Relaxed structures from a DFT study of interstitial N at the perfect basal screw dislocation in GaN (P63mc)

They can include metastable forms and reference structures, such as a clean host or a free molecule. Learned potentials proposed many of the starting structures, and made any amorphous part.

The defect in the perfect supercell (Ga288N289, charge +1, net moment 2 μB), relaxed in r2SCAN:
577
Lattice="16.5425 -15.5511 0 16.5425 15.5511 0 0 0 12.7345" pbc="T T T"
N 18.385 -13.628 0.005
Ga 14.665 -12.996 0.01
N 14.617 -11.031 0.044
N 20.315 -11.011 0.04
Ga 12.787 -10.374 0.03
N 12.86 -8.422 0.002
N 23.902 -8.419 0.003
N 18.416 -8.348 0.043
Ga 9.184 -7.78 0.002
Ga 14.696 -7.771 0.011
Ga 20.266 -7.733 0.009
N 9.19 -5.828 0.001
N 14.705 -5.829 0
N 20.232 -5.799 0.001
N 25.734 -5.829 0.002
Ga 7.351 -5.19 0.001
Ga 12.863 -5.187 0.001
Ga 18.382 -5.186 -0.001
Ga 23.9 -5.184 0.002
N 7.353 -3.236 0.001
N 12.867 -3.237 0.001
N 18.38 -3.236 -0.001
N 23.892 -3.234 0.002
N 29.397 -3.247 0.003
Ga 3.682 -2.609 0.002
Ga 9.192 -2.599 0.001
Ga 14.704 -2.594 -0.001
Ga 20.217 -2.59 0.002
Ga 25.73 -2.599 0.002
N 3.684 -0.652 0.002
N 31.222 -0.676 0.023
N 9.192 -0.646 0.001
N 14.705 -0.644 0
N 20.215 -0.64 0.002
N 25.726 -0.646 0.002
Ga 1.849 -0.05 0.022
Ga 7.357 -0.009 0.001
Ga 12.867 -0.006 0.001
Ga 18.378 -0.001 0.001
Ga 23.888 -0.003 0.002
Ga 29.386 -0.021 0.006
N 7.356 1.946 0.001
N 12.868 1.946 0.001
N 18.378 1.95 0.001
N 23.885 1.949 0.002
N 29.377 1.934 0.007
Ga 3.687 2.581 0.001
Ga 9.198 2.584 0.001
Ga 14.706 2.587 0.001
Ga 20.214 2.589 0.001
Ga 25.719 2.584 0.003
N 9.205 4.537 0.002
N 14.708 4.539 0.001
N 20.216 4.542 0.001
N 25.72 4.538 0.005
Ga 7.376 5.179 0.003
Ga 12.872 5.176 0.001
Ga 18.379 5.179 0.001
Ga 23.882 5.179 0.002
N 12.868 7.129 0.001
N 18.38 7.133 0.001
N 23.891 7.132 0.001
Ga 9.2 7.77 0.002
Ga 14.706 7.767 0.001
Ga 20.217 7.77 0.001
N 14.703 9.722 0.001
N 20.218 9.725 0.001
Ga 12.862 10.352 0.002
Ga 18.38 10.359 0.001
N 18.38 12.317 0.002
Ga 14.691 12.925 0.012
Ga 18.582 -10.242 0.223
N 15.622 -13.604 1.587
Ga 17.459 -12.969 1.586
N 11.911 -11.02 1.616
N 17.473 -11.003 1.584
Ga 15.617 -10.366 1.587
Ga 21.213 -10.366 1.634
N 10.104 -8.42 1.594
N 15.628 -8.417 1.591
N 21.156 -8.413 1.601
Ga 11.938 -7.777 1.597
Ga 22.996 -7.772 1.599
Ga 17.454 -7.741 1.62
N 6.434 -5.827 1.593
N 11.947 -5.828 1.593
N 17.459 -5.805 1.599
N 22.98 -5.823 1.595
Ga 10.107 -5.189 1.593
Ga 15.618 -5.177 1.595
Ga 21.146 -5.172 1.6
Ga 26.653 -5.191 1.594
N 4.597 -3.237 1.595
N 10.111 -3.237 1.593
N 15.621 -3.231 1.593
N 21.137 -3.226 1.596
N 26.646 -3.239 1.594
Ga 6.436 -2.6 1.594
Ga 11.948 -2.598 1.593
Ga 17.461 -2.593 1.592
Ga 22.976 -2.591 1.594
Ga 28.483 -2.604 1.596
N 0.912 -0.654 1.601
N 28.477 -0.651 1.599
N 6.436 -0.645 1.594
N 11.949 -0.646 1.593
N 17.46 -0.643 1.592
N 22.971 -0.641 1.593
Ga 4.602 -0.01 1.597
Ga 10.112 -0.008 1.593
Ga 15.623 -0.004 1.592
Ga 21.133 -0.001 1.593
Ga 26.639 -0.01 1.596
Ga 32.159 -0.017 1.595
N 4.598 1.946 1.593
N 10.113 1.945 1.593
N 15.623 1.947 1.592
N 26.635 1.943 1.597
N 21.132 1.95 1.593
Ga 6.445 2.579 1.595
Ga 11.952 2.584 1.593
Ga 17.46 2.588 1.592
Ga 22.968 2.588 1.594
Ga 28.467 2.577 1.601
N 6.478 4.533 1.606
N 11.955 4.537 1.593
N 17.462 4.541 1.592
N 22.969 4.541 1.595
Ga 10.122 5.176 1.594
Ga 15.625 5.178 1.592
Ga 21.131 5.18 1.593
Ga 26.622 5.179 1.603
N 10.113 7.129 1.594
N 15.624 7.132 1.593
N 21.135 7.133 1.593
Ga 11.952 7.767 1.594
Ga 17.462 7.768 1.593
Ga 22.972 7.77 1.593
N 11.946 9.719 1.595
N 17.463 9.723 1.593
Ga 15.623 10.352 1.596
Ga 21.138 10.359 1.594
N 15.622 12.305 1.598
Ga 17.457 12.94 1.598
N 18.379 -13.599 3.179
Ga 14.698 -12.968 3.184
N 14.707 -11.012 3.18
N 20.226 -11.008 3.187
Ga 12.859 -10.376 3.187
Ga 18.387 -10.369 3.21
N 12.866 -8.423 3.184
N 18.385 -8.418 3.189
N 23.906 -8.42 3.189
Ga 9.185 -7.78 3.187
Ga 14.699 -7.779 3.187
Ga 20.227 -7.771 3.188
N 9.19 -5.828 3.185
N 14.704 -5.829 3.185
N 20.219 -5.822 3.184
N 25.735 -5.828 3.186
Ga 7.352 -5.19 3.185
Ga 12.864 -5.188 3.186
Ga 18.384 -5.173 3.19
Ga 23.899 -5.185 3.187
N 7.354 -3.236 3.185
N 12.867 -3.237 3.185
N 18.38 -3.227 3.186
N 23.892 -3.234 3.186
N 29.407 -3.239 3.185
Ga 3.677 -2.6 3.185
Ga 9.192 -2.599 3.185
Ga 14.703 -2.593 3.186
Ga 20.218 -2.587 3.186
Ga 25.729 -2.598 3.186
N 3.675 -0.643 3.185
N 9.193 -0.647 3.185
N 14.705 -0.643 3.185
N 20.215 -0.639 3.185
N 25.724 -0.646 3.187
N 31.242 -0.646 3.186
Ga 1.838 -0.008 3.187
Ga 7.358 -0.01 3.186
Ga 12.867 -0.006 3.184
Ga 18.377 -0.001 3.184
Ga 23.887 -0.004 3.186
Ga 29.402 -0.011 3.186
N 7.358 1.944 3.187
N 12.869 1.946 3.184
N 18.377 1.95 3.184
N 23.885 1.948 3.186
N 29.405 1.945 3.184
Ga 3.681 2.584 3.185
Ga 9.199 2.582 3.186
Ga 14.706 2.586 3.184
Ga 20.213 2.589 3.184
Ga 25.72 2.585 3.188
N 9.21 4.536 3.189
N 14.709 4.539 3.184
N 20.214 4.542 3.184
N 25.717 4.538 3.192
Ga 7.383 5.179 3.196
Ga 12.874 5.176 3.184
Ga 18.378 5.179 3.185
Ga 23.882 5.179 3.188
N 12.87 7.129 3.185
N 18.38 7.132 3.185
N 23.891 7.132 3.186
Ga 9.202 7.771 3.187
Ga 14.707 7.767 3.185
Ga 20.217 7.77 3.185
N 14.704 9.72 3.186
N 20.219 9.724 3.185
Ga 12.867 10.358 3.185
Ga 18.381 10.358 3.186
N 18.381 12.314 3.187
Ga 14.701 12.948 3.187
N 15.62 -13.604 4.776
Ga 17.458 -12.974 4.776
N 11.945 -11.015 4.776
N 17.456 -11.017 4.776
Ga 15.616 -10.372 4.776
Ga 21.153 -10.37 4.776
N 10.108 -8.421 4.776
N 15.625 -8.42 4.776
N 21.144 -8.418 4.776
Ga 11.943 -7.782 4.776
Ga 17.461 -7.772 4.776
Ga 22.986 -7.777 4.777
N 6.433 -5.827 4.777
N 11.947 -5.831 4.776
N 17.462 -5.824 4.777
N 22.977 -5.826 4.777
Ga 10.108 -5.19 4.777
Ga 15.622 -5.184 4.777
Ga 21.141 -5.182 4.777
Ga 26.655 -5.189 4.777
N 4.596 -3.235 4.776
N 10.111 -3.238 4.776
N 15.623 -3.235 4.776
N 21.136 -3.232 4.777
N 26.65 -3.237 4.776
Ga 6.435 -2.6 4.776
Ga 11.948 -2.598 4.776
Ga 17.459 -2.588 4.777
Ga 22.973 -2.593 4.777
Ga 28.486 -2.6 4.776
N 0.917 -0.642 4.776
N 6.434 -0.646 4.777
N 11.95 -0.646 4.777
N 17.459 -0.639 4.777
N 22.969 -0.642 4.777
N 28.484 -0.646 4.776
Ga 4.598 -0.008 4.776
Ga 10.113 -0.009 4.777
Ga 15.622 -0.002 4.777
Ga 21.133 0 4.777
Ga 26.645 -0.008 4.776
Ga 32.161 -0.01 4.776
N 4.597 1.948 4.776
N 10.115 1.944 4.776
N 15.623 1.949 4.777
N 26.647 1.947 4.776
N 21.13 1.951 4.776
Ga 6.44 2.583 4.776
Ga 11.953 2.584 4.776
Ga 17.46 2.588 4.776
Ga 22.966 2.588 4.776
Ga 28.483 2.582 4.776
N 6.444 4.539 4.776
N 11.96 4.536 4.777
N 17.462 4.54 4.777
N 22.964 4.54 4.776
Ga 10.13 5.177 4.777
Ga 15.625 5.177 4.777
Ga 21.129 5.18 4.777
Ga 26.644 5.177 4.776
N 10.118 7.13 4.777
N 15.625 7.13 4.777
N 21.135 7.133 4.777
Ga 11.955 7.769 4.777
Ga 17.461 7.768 4.777
Ga 22.971 7.771 4.777
N 11.948 9.722 4.777
N 17.461 9.723 4.777
Ga 15.623 10.359 4.777
Ga 21.138 10.361 4.777
N 15.623 12.315 4.776
Ga 17.46 12.951 4.776
Ga 18.387 -10.369 6.343
N 18.379 -13.599 6.374
Ga 14.698 -12.968 6.368
N 14.707 -11.012 6.373
N 20.226 -11.008 6.366
Ga 12.859 -10.376 6.366
N 12.866 -8.423 6.369
N 18.385 -8.418 6.364
N 23.906 -8.42 6.364
Ga 9.184 -7.78 6.366
Ga 14.699 -7.779 6.366
Ga 20.227 -7.771 6.365
N 9.19 -5.828 6.368
N 14.704 -5.829 6.368
N 20.219 -5.822 6.369
N 25.735 -5.828 6.367
Ga 7.352 -5.19 6.368
Ga 12.864 -5.188 6.367
Ga 18.384 -5.173 6.363
Ga 23.899 -5.185 6.366
N 7.354 -3.236 6.368
N 12.867 -3.237 6.368
N 18.38 -3.227 6.367
N 23.892 -3.234 6.367
N 29.407 -3.239 6.367
Ga 3.677 -2.6 6.367
Ga 9.192 -2.599 6.368
Ga 14.703 -2.593 6.367
Ga 20.218 -2.587 6.366
Ga 25.729 -2.598 6.367
N 3.675 -0.643 6.368
N 9.193 -0.647 6.368
N 14.705 -0.643 6.368
N 20.215 -0.639 6.368
N 25.724 -0.646 6.365
N 31.242 -0.646 6.367
Ga 1.838 -0.008 6.366
Ga 7.357 -0.01 6.367
Ga 12.867 -0.006 6.369
Ga 18.377 -0.001 6.369
Ga 23.887 -0.004 6.367
Ga 29.402 -0.011 6.367
N 7.358 1.944 6.366
N 12.869 1.946 6.369
N 18.377 1.95 6.369
N 23.885 1.948 6.367
N 29.405 1.945 6.369
Ga 3.681 2.584 6.368
Ga 9.199 2.582 6.367
Ga 14.706 2.586 6.369
Ga 20.213 2.589 6.369
Ga 25.72 2.585 6.364
N 9.21 4.536 6.364
N 14.709 4.539 6.369
N 20.214 4.542 6.369
N 25.717 4.538 6.361
Ga 7.383 5.179 6.357
Ga 12.874 5.176 6.369
Ga 18.378 5.179 6.369
Ga 23.881 5.179 6.365
N 12.87 7.129 6.368
N 18.38 7.132 6.368
N 23.891 7.132 6.367
Ga 9.202 7.771 6.366
Ga 14.707 7.767 6.368
Ga 20.217 7.77 6.368
N 14.704 9.72 6.367
N 20.219 9.724 6.368
Ga 12.867 10.358 6.368
Ga 18.381 10.358 6.367
N 18.381 12.313 6.366
Ga 14.701 12.948 6.366
N 11.911 -11.02 7.937
Ga 21.213 -10.366 7.919
Ga 17.454 -7.741 7.933
N 6.478 4.533 7.947
Ga 26.622 5.179 7.95
N 15.622 -13.604 7.966
Ga 17.459 -12.969 7.967
N 17.473 -11.003 7.968
Ga 15.617 -10.366 7.966
N 10.104 -8.42 7.959
N 15.628 -8.417 7.962
N 21.156 -8.413 7.952
Ga 11.938 -7.777 7.956
Ga 22.996 -7.772 7.954
N 6.434 -5.827 7.96
N 11.947 -5.828 7.96
N 17.459 -5.805 7.954
N 22.98 -5.823 7.958
Ga 10.107 -5.189 7.96
Ga 15.618 -5.177 7.958
Ga 21.146 -5.172 7.953
Ga 26.653 -5.191 7.959
N 4.597 -3.237 7.958
N 10.111 -3.237 7.96
N 15.621 -3.231 7.96
N 21.137 -3.226 7.957
N 26.646 -3.239 7.959
Ga 6.436 -2.6 7.959
Ga 11.948 -2.598 7.96
Ga 17.461 -2.593 7.961
Ga 22.976 -2.591 7.959
Ga 28.483 -2.604 7.957
N 0.912 -0.654 7.952
N 28.477 -0.651 7.953
N 6.436 -0.645 7.959
N 11.949 -0.646 7.96
N 17.46 -0.643 7.961
N 22.971 -0.641 7.96
Ga 4.602 -0.01 7.956
Ga 10.112 -0.008 7.96
Ga 15.623 -0.004 7.961
Ga 21.133 -0.001 7.96
Ga 26.639 -0.01 7.957
Ga 32.159 -0.017 7.958
N 4.598 1.946 7.96
N 10.113 1.945 7.96
N 15.623 1.947 7.961
N 26.635 1.943 7.956
N 21.132 1.95 7.96
Ga 6.445 2.579 7.957
Ga 11.952 2.584 7.96
Ga 17.46 2.588 7.96
Ga 22.968 2.588 7.959
Ga 28.467 2.577 7.951
N 11.955 4.537 7.96
N 17.462 4.541 7.961
N 22.969 4.541 7.958
Ga 10.122 5.176 7.959
Ga 15.625 5.178 7.961
Ga 21.131 5.18 7.96
N 10.113 7.129 7.959
N 15.624 7.132 7.96
N 21.135 7.133 7.96
Ga 11.952 7.767 7.959
Ga 17.462 7.768 7.96
Ga 22.972 7.77 7.96
N 11.946 9.719 7.958
N 17.463 9.723 7.96
Ga 15.623 10.352 7.957
Ga 21.138 10.359 7.959
N 15.622 12.305 7.954
Ga 17.457 12.94 7.955
Ga 18.582 -10.242 9.33
N 18.385 -13.628 9.547
Ga 14.665 -12.996 9.543
N 14.617 -11.031 9.508
N 20.315 -11.011 9.513
Ga 12.787 -10.374 9.523
N 23.902 -8.419 9.55
N 18.416 -8.347 9.51
Ga 14.696 -7.771 9.541
Ga 20.266 -7.733 9.544
N 31.222 -0.676 9.53
Ga 1.849 -0.05 9.531
Ga 29.386 -0.021 9.546
N 29.377 1.934 9.546
Ga 25.719 2.584 9.55
N 25.72 4.538 9.548
Ga 7.376 5.179 9.55
Ga 14.691 12.925 9.541
N 12.86 -8.422 9.551
Ga 9.184 -7.78 9.551
N 9.19 -5.828 9.552
N 14.705 -5.829 9.553
N 20.232 -5.799 9.552
N 25.734 -5.829 9.551
Ga 7.351 -5.19 9.552
Ga 12.863 -5.187 9.552
Ga 18.382 -5.186 9.553
Ga 23.9 -5.184 9.551
N 7.353 -3.236 9.552
N 12.867 -3.237 9.552
N 18.38 -3.236 9.554
N 23.892 -3.234 9.552
N 29.397 -3.247 9.55
Ga 3.682 -2.609 9.551
Ga 9.192 -2.599 9.552
Ga 14.704 -2.594 9.553
Ga 20.217 -2.59 9.551
Ga 25.73 -2.599 9.551
N 3.684 -0.652 9.551
N 9.192 -0.646 9.552
N 14.705 -0.644 9.553
N 20.215 -0.64 9.551
N 25.726 -0.646 9.551
Ga 7.357 -0.009 9.552
Ga 12.867 -0.006 9.552
Ga 18.378 -0.001 9.552
Ga 23.888 -0.003 9.551
N 7.356 1.946 9.552
N 12.868 1.946 9.552
N 18.378 1.95 9.552
N 23.885 1.949 9.551
Ga 3.687 2.581 9.552
Ga 9.198 2.583 9.552
Ga 14.706 2.587 9.552
Ga 20.214 2.589 9.552
N 9.205 4.537 9.551
N 14.708 4.539 9.552
N 20.216 4.542 9.552
Ga 12.872 5.176 9.552
Ga 18.379 5.179 9.552
Ga 23.882 5.179 9.551
N 12.868 7.129 9.552
N 18.38 7.133 9.552
N 23.891 7.132 9.552
Ga 9.2 7.77 9.551
Ga 14.706 7.767 9.552
Ga 20.217 7.77 9.552
N 14.703 9.722 9.552
N 20.218 9.725 9.552
Ga 12.862 10.352 9.551
Ga 18.38 10.359 9.552
N 18.38 12.317 9.551
N 15.519 -13.712 11.143
Ga 17.381 -13.302 11.143
N 16.955 -11.386 11.142
N 11.922 -11.017 11.144
N 17.998 -10.669 11.144
Ga 21.179 -10.36 11.144
Ga 15.305 -10.341 11.143
N 10.103 -8.421 11.144
N 15.621 -8.446 11.144
N 21.145 -8.409 11.144
Ga 11.937 -7.779 11.144
Ga 17.479 -7.807 11.144
Ga 22.995 -7.775 11.144
N 17.463 -5.85 11.144
N 6.434 -5.828 11.144
N 11.947 -5.829 11.144
N 22.981 -5.824 11.144
Ga 10.107 -5.189 11.144
Ga 15.628 -5.189 11.144
Ga 21.152 -5.164 11.144
Ga 26.651 -5.192 11.144
N 4.598 -3.239 11.144
N 10.11 -3.237 11.144
N 15.625 -3.24 11.144
N 21.139 -3.221 11.144
N 26.645 -3.239 11.144
Ga 6.436 -2.6 11.144
Ga 11.947 -2.597 11.144
Ga 17.461 -2.592 11.144
Ga 22.977 -2.589 11.144
Ga 28.483 -2.608 11.144
N 28.479 -0.654 11.144
N 0.906 -0.636 11.144
N 6.434 -0.644 11.144
N 11.949 -0.646 11.144
N 17.46 -0.642 11.144
N 22.972 -0.639 11.144
Ga 32.104 -0.098 11.144
Ga 4.6 -0.009 11.144
Ga 10.112 -0.007 11.144
Ga 15.623 -0.003 11.144
Ga 21.133 -0.002 11.144
Ga 26.64 -0.01 11.144
N 10.113 1.945 11.144
N 15.623 1.948 11.144
N 21.132 1.949 11.144
N 26.634 1.944 11.144
N 4.597 1.952 11.144
Ga 6.445 2.586 11.144
Ga 11.952 2.585 11.144
Ga 17.46 2.589 11.144
Ga 22.968 2.587 11.144
Ga 28.467 2.576 11.144
N 6.458 4.54 11.144
N 11.955 4.537 11.144
N 17.462 4.541 11.144
N 22.969 4.54 11.144
Ga 10.121 5.176 11.144
Ga 15.625 5.178 11.144
Ga 21.132 5.18 11.144
Ga 26.624 5.177 11.144
N 10.112 7.129 11.144
N 15.624 7.131 11.144
N 21.136 7.133 11.144
Ga 11.951 7.765 11.144
Ga 17.462 7.769 11.144
Ga 22.973 7.77 11.144
N 11.945 9.717 11.144
N 17.461 9.725 11.144
Ga 15.622 10.356 11.144
Ga 21.139 10.357 11.144
N 15.617 12.314 11.144
Ga 17.458 12.943 11.144
